DFT results

ZnGa2SiAs4 (space group I-42m, #121), silicon-site phosphorus by r2SCAN with HSE06 band edges → transition level ε(+1/0) measured from the VBM 1.22 eV, transition level ε(+1/0) measured down from the CBM 0.46 eV, transition level ε(0/−1) measured from the VBM 1.41 eV, transition level ε(0/−1) measured down from the CBM 0.27 eV
ZnGa2S4 (space group P-42m, #111), zinc-site lithium by DD-RSH-CAM (remark: further charges may be stable) → transition level ε(0/−1) measured from the VBM 0.86 eV, transition level ε(0/−1) measured down from the CBM 2.89 eV
MgAs2 (space group I4122, #98), arsenic-site tin by DD-RSH-CAM → transition level ε(+3/+1) measured from the VBM 0.31 eV, transition level ε(+3/+1) measured down from the CBM 1.28 eV, transition level ε(+1/0) measured from the VBM 0.57 eV, transition level ε(+1/0) measured down from the CBM 1.01 eV, transition level ε(0/−1) measured from the VBM 0.83 eV, transition level ε(0/−1) measured down from the CBM 0.75 eV
La3MgAlS7 (space group P63, #173), aluminum vacancy by r2SCAN with HSE06 band edges (remark: further charges may be stable) → transition level ε(+3/+2) measured from the VBM 0.92 eV, transition level ε(+3/+2) measured down from the CBM 2.45 eV, transition level ε(+2/+1) measured from the VBM 0.95 eV, transition level ε(+2/+1) measured down from the CBM 2.42 eV, transition level ε(+1/−1) measured from the VBM 1.28 eV, transition level ε(+1/−1) measured down from the CBM 2.09 eV
LaY7O12 (space group C2/c, #15), oxygen vacancy, 8f lattice site located at 0.13, 0.36, 0.03 by r2SCAN with HSE06 band edges → transition level ε(+2/+1) measured from the VBM 3.03 eV, transition level ε(+2/+1) measured down from the CBM 2.54 eV, transition level ε(+1/0) measured from the VBM 4.13 eV, transition level ε(+1/0) measured down from the CBM 1.44 eV, transition level ε(0/−1) measured from the VBM 5.10 eV, transition level ε(0/−1) measured down from the CBM 0.47 eV
two-layer pseudowollastonite (CaSiO3), calcium-site lithium, 8f lattice site located at 0.09, 0.24, 0.5 by r2SCAN with HSE06 band edges (remark: further charges may be stable) → transition level ε(0/−1) measured from the VBM 1.85 eV, transition level ε(0/−1) measured down from the CBM 4.69 eV
Na2Ca3B5O8(SO4)2(OH)2Cl (space group C2/c), Na vacancy by r2SCAN with HSE06 band edges (remark: further charges may be stable) → transition level ε(0/−1) measured from the VBM 1.96 eV, transition level ε(0/−1) measured down from the CBM 5.55 eV
α-Mg3N2, nitrogen-site phosphorus, site at 0 0 0, multiplicity 8, Wyckoff letter a by DD-RSH-CAM → transition level ε(+2/+1) measured from the VBM 0.35 eV, transition level ε(+2/+1) measured down from the CBM 3.00 eV, transition level ε(+1/0) measured from the VBM 0.93 eV, transition level ε(+1/0) measured down from the CBM 2.42 eV
Sr2GeO4 (space group P21/c, #14), oxygen-site chlorine, site multiplicity 4, Wyckoff letter e, coordinates 0.14 0.17 0.14 by hybrid DFT (HSE06) → transition level ε(+1/−1) measured from the VBM 4.40 eV, transition level ε(+1/−1) measured down from the CBM 1.13 eV
Ca5Ge3O11 (space group P-1, #2), oxygen-site fluorine, 2i site at (0.29, 0.99, 0.1) by hybrid DFT (HSE06) → transition level ε(+1/−1) measured from the VBM 3.83 eV, transition level ε(+1/−1) measured down from the CBM 1.36 eV
monoclinic HfO2 (space group P21/c), N on O's site next to Ta on Hf's site by PBE0 → transition level ε(+3/0) measured from the VBM 1.79 eV, transition level ε(0/−1) measured from the VBM 5.42 eV, transition level ε(−1/−2) measured from the VBM 5.92 eV
MoTe2 (space group P-6m2), interstitial H by hybrid DFT (HSE06) → transition level ε(+1/0) measured from the VBM 0.89 eV, transition level ε(+1/0) measured down from the CBM 0.38 eV
KBOF2 (space group P21/c, #14), oxygen vacancy, site multiplicity 4, Wyckoff letter e, coordinates 0.14 0.24 0.63 by DD-RSH-CAM (remark: further charges may be stable) → transition level ε(+2/0) measured from the VBM 6.12 eV, transition level ε(+2/0) measured down from the CBM 5.92 eV
Zn2GaO2N (space group Cmc21, #36), nitrogen-site sulfur by r2SCAN with HSE06 band edges → transition level ε(+1/0) measured from the VBM 2.61 eV, transition level ε(+1/0) measured down from the CBM 0.03 eV
Cs2Te3 (space group Cmc21, #36), cesium vacancy, site at 0 0.08 0, multiplicity 4, Wyckoff letter a by hybrid DFT (HSE06) (remark: further charges may be stable) → transition level ε(+1/−1) measured from the VBM 0.35 eV, transition level ε(+1/−1) measured down from the CBM 0.82 eV
Cd(CH4N2S)2(SCN)2·2H2O (space group P-1, #2), cadmium-site gadolinium by hybrid DFT (HSE06) (remark: 4f levels left out) → transition level ε(+1/−1) measured from the VBM 2.72 eV, transition level ε(+1/−1) measured down from the CBM 2.01 eV
BiCuOSe (space group P4/nmm, #129), copper vacancy by hybrid DFT (HSE06) → transition level ε(0/−1) measured from the VBM 0.00 eV, transition level ε(0/−1) measured down from the CBM 1.13 eV
MgO (space group Fm-3m, #225), lithium-scandium pair (Li_Mg–Sc_Mg) by DFT (r2SCAN) (remark: at or just beyond a band edge in HSE06) → transition level ε(0/−1) measured from the VBM 6.02 eV
chalcopyrite MgGeSb2, antimony-site carbon by hybrid DFT (HSE06) → transition level ε(0/−1) measured from the VBM 0.02 eV, transition level ε(0/−1) measured down from the CBM 0.98 eV
β-Bi2O3, hydrogen in an interstitial position by hybrid DFT (HSE06) → transition level ε(+1/0) measured from the VBM 2.68 eV, transition level ε(+1/0) measured down from the CBM 0.00 eV
Cu2HgSiSe2S2 (space group Fmm2, #42), hydrogen in an interstitial position by r2SCAN with HSE06 band edges → transition level ε(+1/−1) measured from the VBM 1.09 eV, transition level ε(+1/−1) measured down from the CBM 0.23 eV
Cu4SnP10 (space group R3m), Se on P's site, site 9b at 0.16 0.84 0.83 by hybrid DFT (HSE06) → transition level ε(+1/0) measured from the VBM 1.03 eV, transition level ε(+1/0) measured down from the CBM 0.01 eV
chalcopyrite ZnSnN2 (space group I-42d), Li on Zn's site by hybrid DFT (HSE06) → transition level ε(0/−1) measured from the VBM 0.05 eV, transition level ε(0/−1) measured down from the CBM 1.12 eV
La3CuGeS7 (space group P63, #173), sulfur-site fluorine, 6c site (0.11, 0.59, 0.73) by r2SCAN with HSE06 band edges → transition level ε(+1/−1) measured from the VBM 1.57 eV, transition level ε(+1/−1) measured down from the CBM 1.13 eV
HgZnS2 (space group Pmn21), La on Hg's site by r2SCAN with HSE06 band edges → transition level ε(+1/0) measured from the VBM 1.48 eV, transition level ε(+1/0) measured down from the CBM 0.01 eV
BiSb3Te6 (space group Cm), N on Te's site, site 2a at 0.77 0 0.59 by hybrid DFT (HSE06) → transition level ε(0/−1) measured from the VBM 0.00 eV, transition level ε(0/−1) measured down from the CBM 0.52 eV
MgAgAs-type TiPtGe, germanium-site antimony by hybrid DFT (HSE06) (remark: further charges may be stable) → transition level ε(+1/0) measured from the VBM 1.38 eV, transition level ε(+1/0) measured down from the CBM 0.25 eV
hexagonal GaN, beryllium-fluorine pair (Be_Ga–F_i) by hybrid DFT (HSE06) (remark: Be_Ga–F_i can rearrange into a lower defect) → transition level ε(0/−1) measured from the VBM 1.61 eV, transition level ε(0/−1) measured down from the CBM 1.59 eV, transition level ε(−1/−2) measured from the VBM 2.19 eV, transition level ε(−1/−2) measured down from the CBM 1.00 eV
InGaZnO4 (space group P2/m, #10), silicon-vacancy pair (Si_Ga–V_In), ordered mixed crystal by hybrid DFT (HSE06) (remark: Si_Ga–v_In(+2) can rearrange into a lower defect; the host may rearrange around Si_Ga–v_In(+2); a lower state of Si_Ga–v_In(+2) may be missing; Si_Ga–v_In(+1) can rearrange into a lower defect; the host may rearrange around Si_Ga–v_In(+1); Si_Ga–v_In can rearrange into a lower defect) → transition level ε(+2/+1) measured from the VBM 0.48 eV, transition level ε(+2/+1) measured down from the CBM 2.50 eV
InGaAlSb3 (space group Imm2, #44), indium-site magnesium by DD-RSH-CAM → transition level ε(0/−1) measured from the VBM 0.02 eV, transition level ε(0/−1) measured down from the CBM 1.02 eV
Zr5Ti7O24 (space group Pc, #7), zirconium-site europium, site at 0.78 0.25 0.72, multiplicity 2, Wyckoff letter a by r2SCAN with HSE06 band edges (remark: further charges may be stable) → transition level ε(+2/+1) measured from the VBM 0.82 eV, transition level ε(+2/+1) measured down from the CBM 4.02 eV, transition level ε(+1/0) measured from the VBM 0.83 eV, transition level ε(+1/0) measured down from the CBM 4.00 eV, transition level ε(0/−1) measured from the VBM 0.92 eV, transition level ε(0/−1) measured down from the CBM 3.92 eV
Sr3Mg2Cu2As4 (space group P-3m1, #164), magnesium on the copper site by r2SCAN with HSE06 band edges → transition level ε(+1/0) measured from the VBM 0.96 eV, transition level ε(+1/0) measured down from the CBM 0.04 eV